Computed values

Task: estimate the r²SCANh result for monoclinic Cu12Zn6GeSi5Te12S12 [C2].
Answer: E_form -0.45 eV atom⁻¹

Task: estimate the r²SCAN+rVV10 result for monoclinic Na(NH3)I [P21/m].
Answer: E_form -0.73 eV atom⁻¹

Q: What does r²SCAN+rVV10 give for hexagonal CsPr3CTe3 [P63/m]?
A: The E_form is -1.26 eV atom⁻¹.

Q: What does DFT-r2SCAN give for monoclinic Sr6Ga2O8(NH2)F [C2]?
A: The E_form is -2.47 eV atom⁻¹.

Task: estimate the r²SCAN+rVV10 result for orthorhombic Ba4As2Te [Pnma].
Answer: E_form -1.57 eV atom⁻¹

Q: What does r²SCAN+D4 give for monoclinic AgCuSb2S4 [P21/m]?
A: The E_form is -0.28 eV atom⁻¹.

Task: estimate the r²SCAN+rVV10 result for trigonal Cs3Bi5O9 [P31m].
Answer: E_form -1.34 eV atom⁻¹

Task: estimate the DFT-r2SCAN result for rhombohedral NaCu4S3 [R-3m].
Answer: E_form -0.49 eV atom⁻¹